Calculated properties

When GaAsS4 (I-4) is calculated with PBE0, the calculated bandgap energy is 3.64 eV.

When tetragonal PtSr2H4 (I4/mmm, #139) is calculated with RPA@r²SCAN, the enthalpy of formation is -0.66 eV per atom.

When tetragonal AuKGe2 (P4/mmm, #123) is calculated with evGW@r²SCAN, the calculated bandgap energy is 1.58 eV.

When rhombohedral SnSe2 (R-3m, #166) is calculated with HSE06+D3(BJ) (remark: without LO-TO splitting), the highest phonon wavenumber at q = 0 (without LO–TO splitting) is 262 cm-1.